* gaseous TiCl3(NH3), name: amminetrichlorotitanium: ωB97X-D3(BJ) stockholder (Hirshfeld) charge on Ti 0.39 e, algebraically smallest Hirshfeld charge of an individual chlorine atom -0.24 e, maximum Hirshfeld partial charge among the Cl atoms -0.21 e, Hirshfeld charge of the ammine ligand 0.33 e, net Hirshfeld spin population at the Ti site 0.90, lowest integrated spin density on a single Cl atom (Hirshfeld partitioning) 0.00
* gaseous TiOI⁺, singlet, cation of: iodooxotitanium: ωB97X-D3(BJ) stockholder (Hirshfeld) charge on Ti 1.08 e, stockholder (Hirshfeld) charge on O -0.23 e, stockholder (Hirshfeld) charge on I 0.15 e
* gaseous TiF4(AsH3)⁺, doublet, in loosely held pieces, cation of: (arsine)tetrafluorotitanium: ωB97X-D3(BJ) stockholder (Hirshfeld) charge on Ti 0.88 e, algebraically smallest Hirshfeld charge of an individual fluorine atom -0.21 e, maximum Hirshfeld partial charge among the F atoms -0.18 e, net Hirshfeld spin population at the Ti site 0.01, lowest integrated spin density on a single F atom (Hirshfeld partitioning) 0.00, maximum Hirshfeld spin population ρs(F) 0.05
* gaseous TiCl2Br2, name: dibromodichlorotitanium: ωB97X-D3(BJ) stockholder (Hirshfeld) charge on Ti 0.36 e, charge on each chlorine atom by Hirshfeld partitioning -0.10 e, charge on each bromine atom by Hirshfeld partitioning -0.07 e
* gaseous TiF⁻, triplet, anion of: titanium monofluoride: ωB97X-D3(BJ) stockholder (Hirshfeld) charge on Ti -0.61 e, stockholder (Hirshfeld) charge on F -0.39 e, net Hirshfeld spin population at the Ti site 1.98, net Hirshfeld spin population at the F site 0.02
* gaseous TiCl2(OMe)2⁻, doublet, anion of: dichlorodimethoxotitanium: ωB97X-D3(BJ) stockholder (Hirshfeld) charge on Ti 0.38 e, charge on each chlorine atom by Hirshfeld partitioning -0.39 e, q_Hirshfeld per OCH₃ ligand -0.31 e, net Hirshfeld spin population at the Ti site 0.90, unpaired spin population on each chlorine from Hirshfeld analysis 0.04, Hirshfeld spin population ρs of each OCH₃ ligand 0.01
* gaseous TiCl3(NHMe)⁻, doublet, anion of: trichloro(methylamido)titanium: ωB97X-D3(BJ) stockholder (Hirshfeld) charge on Ti 0.29 e, charge on each chlorine atom by Hirshfeld partitioning -0.35 e, Hirshfeld charge on the methylamido ligand -0.24 e, net Hirshfeld spin population at the Ti site 0.90, unpaired spin population on each chlorine from Hirshfeld analysis 0.03, Hirshfeld spin population on the methylamido ligand 0.02
* gaseous TiClBr3, name: tribromochlorotitanium: ωB97X-D3(BJ) stockholder (Hirshfeld) charge on Ti 0.33 e, stockholder (Hirshfeld) charge on Cl -0.10 e, charge on each bromine atom by Hirshfeld partitioning -0.07 e
* gaseous TiCp(NH2)3, name: triamido(cyclopentadienyl)titanium: ωB97X-D3(BJ) stockholder (Hirshfeld) charge on Ti 0.45 e, Cp ligand charge (Hirshfeld) 0.02 e, partial charge carried by each NH₂ moiety in the Hirshfeld scheme -0.16 e
* gaseous TiCpMe⁺, doublet, cation of: (cyclopentadienyl)(methyl)titanium: ωB97X-D3(BJ) stockholder (Hirshfeld) charge on Ti 0.77 e, Cp ligand charge (Hirshfeld) 0.30 e, methyl ligand charge (Hirshfeld) -0.07 e, net Hirshfeld spin population at the Ti site 0.99, Hirshfeld spin density on the cyclopentadienyl ligand 0.04, Hirshfeld spin population on the methyl ligand -0.03
* gaseous Ti(NH2)3⁺, singlet, cation of: triamidotitanium: ωB97X-D3(BJ) stockholder (Hirshfeld) charge on Ti 0.91 e, partial charge carried by each NH₂ moiety in the Hirshfeld scheme 0.03 e
* gaseous TiCl4(NCMe)⁺, doublet, cation of: (acetonitrile)tetrachlorotitanium: ωB97X-D3(BJ) stockholder (Hirshfeld) charge on Ti 0.47 e, algebraically smallest Hirshfeld charge of an individual chlorine atom -0.01 e, maximum Hirshfeld partial charge among the Cl atoms 0.09 e, Hirshfeld charge on the acetonitrile ligand 0.38 e, net Hirshfeld spin population at the Ti site 0.00, lowest integrated spin density on a single Cl atom (Hirshfeld partitioning) 0.00
* gaseous Ti(GeH3)Cl3⁻, doublet, anion of: trichloro(germyl)titanium: ωB97X-D3(BJ) stockholder (Hirshfeld) charge on Ti 0.22 e, Hirshfeld charge on the germyl ligand -0.33 e, algebraically smallest Hirshfeld charge of an individual chlorine atom -0.30 e, maximum Hirshfeld partial charge among the Cl atoms -0.27 e, net Hirshfeld spin population at the Ti site 0.92, Hirshfeld spin population on the germyl ligand 0.01
* gaseous TiF4(OH2)⁺, doublet, in loosely held pieces, cation of: aquatetrafluorotitanium: ωB97X-D3(BJ) (remark: DFT may falsely share the charge between the ion's pieces) stockholder (Hirshfeld) charge on Ti 0.95 e, algebraically smallest Hirshfeld charge of an individual fluorine atom -0.15 e, maximum Hirshfeld partial charge among the F atoms -0.13 e, net Hirshfeld spin population at the Ti site 0.00, unpaired spin population on each fluorine from Hirshfeld analysis 0.00
* gaseous TiCl4⁻, doublet, anion of: titanium tetrachloride: ωB97X-D3(BJ) stockholder (Hirshfeld) charge on Ti 0.26 e, charge on each chlorine atom by Hirshfeld partitioning -0.31 e, net Hirshfeld spin population at the Ti site 0.89, unpaired spin population on each chlorine from Hirshfeld analysis 0.03
* gaseous TiCl2(NMe2)⁻, triplet, anion of: dichloro(dimethylamido)titanium: ωB97X-D3(BJ) stockholder (Hirshfeld) charge on Ti 0.17 e, charge on each chlorine atom by Hirshfeld partitioning -0.41 e, Hirshfeld charge on the NMe2 ligand -0.34 e, net Hirshfeld spin population at the Ti site 1.86, unpaired spin population on each chlorine from Hirshfeld analysis 0.05, spin population (Hirshfeld) on N(CH3)2 0.03
* gaseous TiHF3, name: trifluorohydridotitanium: ωB97X-D3(BJ) stockholder (Hirshfeld) charge on Ti 0.75 e, stockholder (Hirshfeld) charge on H -0.10 e, charge on each fluorine atom by Hirshfeld partitioning -0.22 e